With PET-OMAD-S (machine-learned potential), we obtain for AgCuS2SeSn (P2_1, No. 4) an E_f of -0.28 eV/atom. With WC, we obtain for AlGe2V8 (C2/m, No. 12) (remark: doubtful: it includes the strain energy of another functional's geometry) an E_f of -0.24 eV/atom. Calculations on CaRhSb2 (P4/nmm) with PET-OMAD-S (machine-learned potential) yield an E_f of -0.69 eV/atom. With r2SCAN+rVV10, we obtain for GeMg2O6Si (P2_1/c, No. 14) an E_f of -2.63 eV/atom. With optB88-vdW, we obtain for β-BiO4Ta (remark: doubtful: it includes the strain energy of another functional's geometry) an E_f of -2.51 eV/atom. With TM, we obtain for Mg6Sr2Zn3 (P-62m, No. 189) (remark: doubtful: it includes the strain energy of another functional's geometry) an E_f of 0.00 eV/atom. With PBEsol, we obtain for Ni6SiV (P4/mmm, No. 123) an E_f of -0.38 eV/atom. Calculations on BaCaSb (P4/nmm) with PBEsol yield an E_f of -0.88 eV/atom. Calculations on N4VZr4 (I4/m, No. 87) with PBEsol yield an E_f of -1.66 eV/atom. Calculations on Sr2CdO3 (Immm) with OFR2 (remark: doubtful: it includes the strain energy of another functional's geometry) yield an E_f of -2.26 eV/atom. With WC, we obtain for HfZrAg2 (P4mm) (remark: doubtful: it includes the strain energy of another functional's geometry) an E_f of -0.16 eV/atom. Calculations on CuRu4Zr5 (P4/mmm, No. 123) with MACE-MPA-0 (machine-learned potential) yield an E_f of -0.53 eV/atom. With HSE06, we obtain for CGaZr3 (Cmcm, No. 63) an E_f of -0.81 eV/atom. With LDA, we obtain for a freestanding sheet of α-Cl2Mg (1 layer) an E_f of -1.97 eV/atom. Calculations on Al4In2PSb5 (Aem2, No. 39) with BEEF-vdW (remark: doubtful: it includes the strain energy of another functional's geometry) yield an E_f of -0.16 eV/atom. Calculations on Co3CuNi (Cm, No. 8) with HSE06 (remark: doubtful: the cell isn't fully relaxed) yield an E_f of -0.06 eV/atom. With r2SCAN+SOC, we obtain for Au6Ag5Ge (Immm) (remark: doubtful: it includes the strain energy of another functional's geometry) an E_f of -0.01 eV/atom. With PBEsol, we obtain for Ga2PdRu (P4/mmm, No. 123) an E_f of -0.52 eV/atom. With PET-OMAD-S (machine-learned potential), we obtain for C4MoW3 (P-6m2, No. 187) an E_f of -0.24 eV/atom. Calculations on OTi5 (C2/c, No. 15) with MACE-MPA-0 (machine-learned potential) yield an E_f of -0.97 eV/atom. Calculations on CoCuTi2 (Fm-3m, No. 225) with PBEsol yield an E_f of -0.22 eV/atom. With HSE06, we obtain for MgNiN (P4/mmm) (remark: doubtful: it includes the strain energy of another functional's geometry) an E_f of -0.38 eV/atom. Calculations on Cu2HgSSiTe3 (Cm, No. 8) with r2SCAN yield an E_f of -0.22 eV/atom. With MS-PBEl, we obtain for CaGa4Pt6Sr (P6/mmm, No. 191) an E_f of -0.91 eV/atom.